Formula; System; Functional; Remark; Result
thermal ALD of Ir on Ir(100) using CpIr(COD) and CH₃OH; doses: 10 Pa for 2 s then 100 Pa for 10 s, with 5 s purges, cod: 1,5-cyclooctadiene; a mean-field microkinetic model on RPBE//rev-vdW-DF2 (worse than guessing on published processes); "this model missed its lab check; the model has no sink for the precursor's carbon, so any that stays limits growth; no growth of Ir; that may be false, as this functional puts deposition too far uphill"; net Ir deposition per ALD cycle at 100 °C 0.00 atoms/nm²
fluorinated bixbyite Y₂O₃(111) surface (3.1 bridging F/nm²); "O atom (in CHO2; bonded to C, and to 2 Y of the surface) of reacted HCOOH (split into CHO2 (on Y) and H (on O)), surface coverage 0.52 nm⁻²"; r2SCAN ΔSCF on r2SCAN+rVV10 geometries; "not checked against measurements; other products may be lower"; "ΔBE(O 1s) vs. O bonded to C in HCOOH(g) -1.97 eV; ΔBE_initial(O 1s) vs. O bonded to C in HCOOH(g) -0.06 eV; final-state component ΔE_final of the O 1s shift from O bonded to C in HCOOH gas -1.91 eV"
gas-phase reaction Hf(N(CH3)2)3Cp + cyclo[OSiH2OSiH2] → Hf(OSiH2OSiH2(cyclo[CHCHCHCHCH]))(N(CH3)2)3; "second reactant: a molecular model of a siloxane ring of two Si; surface modeled: silica"; ωB97X-D3(BJ); -; "Hf···C distance for the cleaved bond in the product 4.07 angstrom; Mayer bond order between the formerly bonded Hf and C atoms in the product 0.02; r(Hf–O) for the bond formed in the product 1.99 angstrom; Mayer bond order between the newly bonded Hf and O atoms in the product 0.91; r(Si–C) for the bond formed in the product 1.89 angstrom; Mayer bond order between the newly bonded Si and C atoms in the product 0.90"
amorphous-phase La₂Si₂O₇; one Ar atom, lowest-energy interstitial site of one cell, centre 2.51 Å from the nearest pristine host atom, shortest contact with the host Ar···O 2.65 Å; PBE0-D3(BJ) on r2SCAN+rVV10 geometries; "not checked against measurements; a learned potential made the glass"; solution energy E_sol (gas-phase reference, negative = bound) 0.66 eV
gaseous IrH(Me-amd)(CH3)(CO)2; Me-amd: N,N'-dimethylacetamidinate; ωB97X-D3(BJ); -; dipole moment 3.46 D
interstitial H in the near-interface region of the Al₂SiO₅/GaN(0001) system; in GaN, 1.8 Å from the Ga-face GaN(0001)/Al₂SiO₅ interface (no. 1), bonded to 1 N for q = +1 and 1 Ga for q = -1; TASK; "one site in one model; a metastable level in HSE06; the H stays a proton, with its electrons on the stack's own atoms; its depth differs with its charge; the same calculation in HSE06 missed its lab check"; thermodynamic charge transition level ε(0/-1) referenced to the GaN valence band maximum 1.47 eV
As dangling bond (backed by two Ga and one In) with added OH near the interface of Al2O3 on In0.5Ga0.5As(110); depth 1.0 Å in In₀.₅Ga₀.₅As, interface 2 = lower (110) In₀.₅Ga₀.₅As face meeting Al₂O₃; r²SCAN; "one site in one model; shallow levels aren't counted; a lower structure may be missing; the passivant also bonds to other atoms"; q (E_VBM ≤ E_F ≤ E_CBM, In₀.₅Ga₀.₅As) 0.00 e
surface step Ni(CH₂CHCH₂)* → Ni* + CH₂CHCH₂* on the Si-terminated (111) facet of NiSi₂ at 7.8 Si/nm² precoverage; cell cross-section 1.15 nm^2; RPBE//rev-vdW-DF2; "this method puts whole depositions too far uphill; the surface itself rearranges"; ΔE of reaction with adsorbates at infinite separation -0.32 eV